DFT results

- rhombohedral Mg2Cd3SeTe4 (No. 160), (11-20)-oriented surface, 6.8 Å thick layer: HSE06 VBM depth below vacuum 6.0 eV
- La2CoRhO6 (R-3), (11-20) surface, 5.6 Å film: HISS (remark: doubtful: this k-mesh is coarse for a metal) VBM depth below vacuum 6.6 eV
- orthorhombic Sr3SiCl2 (No. 71), (010)-oriented surface, 13.2 Å thick layer: PBEsol VBM depth below vacuum 1.8 eV
- tetragonal CsNaPo (No. 129), (100)-oriented surface, 10.7 Å thick layer: r2SCAN VBM depth below vacuum 3.6 eV